With r²SCAN+rVV10//rev-vdW-DF2, we obtain for *CHCCHCCHCHO → *CHCCHCCHCO + *H over Ru(0001) (remark: not checked against measurements) a reaction energy (each species adsorbed separately) of -0.47 eV.